Calculated properties

r²SCAN gives an Ir-on-Co substitution (next to 5 Co, 8 Fe and 1 Ni) in Fe<sub>6</sub>Co<sub>4</sub>PtNi (Amm2) (1 of 12 replaced) (remark: doubtful) a net spin moment of the cell of 76.4 μB.
vdW-DF-cx predicts that a neutral Br-site vacancy (site 2 of 3) in Li<sub>3</sub>LuBr<sub>6</sub> (C2) (supercell size: 30 atoms) has a net spin moment of the cell of 1 μB and a largest spin moment on one atom of 0.478 μB.
optB86b-vdW gives Ti3Sn12S15P2Se13 (Cm) (far pair) (remark: doubtful: the moment doesn't fit the electron count, so bands are partly filled on this k-mesh) a net spin moment of the cell of 0.614 μB and a largest spin moment on one atom of 0.058 μB.
HSE12 gives Gd substituting for Ti (6-fold site) in TiO (P-62m) (1 in 18) a net spin moment of the cell of 6.715 μB and a largest spin moment on one atom of 6.940 μB.